PET-MAD-S 1.6 (machine-learned potential) run on LaSr3Si8 [R32], As_{Si} (site 1 of 2), 1 in 16 finished: substitution energy = -0.27 eV
PBEsol run on TlCu2Te2 [I4/mmm], Cd_{Cu}, 1 in 10 finished: substitution energy = 0.01 eV